crystal	symmetry	case	functional	remark	result
marcasite-type NiAs2	-	-	MS2	-	N(E) within ~0.4 eV of EF 0.334 states/eV per atom
Ti3Ta3Ru4Cu2(10-10) surface	P-3m1	d_slab = 11.4 Å	PBEsol	doubtful: it includes the strain energy of another functional's geometry	surface energy per unit area 2.65 J m⁻²
InGaAl4P4As2	C2	-	PBEsol	doubtful	electron band mass 0.37 m_e
half-Heusler ScNiSb(110) surface	-	d_slab = 14.9 Å	SevenNet-l3i5 (machine-learned potential)	-	surface energy per unit area 1.23 J m⁻²